With transition-state theory on rev-vdW-DF2//r2SCAN+rVV10, we obtain for the reaction Ru(dmbd)(CO)3 → Ru(dmbd)(CO)2* + CO* (Ru(dmbd)(CO)3 = tricarbonyl(2,3-dimethylbutadiene)ruthenium) on bare NiSi(010), in the setting Pnma, whose b is the shortest axis (1.13 nm² cell, gas at 10 Pa) (remark: this method missed its lab check on sticking probabilities; a lower, reacted state exists; the slab has a lower form) a lg(k_rev/s⁻¹), T = 250 °C of 6.6.
With transition-state theory on rev-vdW-DF2//r2SCAN+rVV10, we obtain for the reaction MoCl5 → MoCl4* + Cl* at a full inhibitor layer of butanoic acid (bound by nPrCOOH → C4H7O2* + ½ H2; 5.6 per nm²) on clean (100)-oriented TiN surface (in-plane cell area 1.78 nm², pressure of the gas 10 Pa) (remark: not checked against measurements; a product has no bond to the surface, and might desorb; an unconfirmed saddle; each molecule is taken to wait as the bound ion; with estimated vibrations) a lg(k_rev/s⁻¹), T = 400 °C of 10.5.